| Crystal | Space group | Case | Functional | Remark | Energy of substitution [eV] |
|---|---|---|---|---|---|
| Ca-Y-Pt compound Ca2YPt9 | C2/m, No. 12 | Sc(Ca), on 1 of 6 sublattice sites | HSE | - | -0.31 |
| chalcopyrite CdSnAs2 | I-42d, No. 122 | Li(Cd), on 1 of 8 sublattice sites | r²SCAN+SOC | doubtful | -0.08 |
| Ta2NbCN2 | P3m1 | Zr substituting for Nb, 1 in 4 | HSE | - | 0.44 |
| CaLa2CSn | P2/m | In substituting for Sn, 1 in 6 | r²SCAN | - | 1.07 |
| Y2CdGe2 (yttrium cadmium germanide) | P4/mbm, No. 127 | Au(Cd), on 1 of 6 sublattice sites | r²SCAN | doubtful: this method may have relaxed the cell to another structure than the given one | -0.22 |
| chalcopyrite ZnSnAs2 | - | Ge(Zn), on 1 of 8 sublattice sites | HSE | doubtful: it includes the strain energy of another functional's geometry | 2.33 |
| YB6 | Pm-3m | Ru substituting for Y, 1 in 8 | r²SCAN+SOC | - | 4.97 |
| TiAlN (titanium aluminum nitride) | I-4m2, No. 119 | Zr(Ti), on 1 of 10 sublattice sites | GGA-PBEsol | - | 0.19 |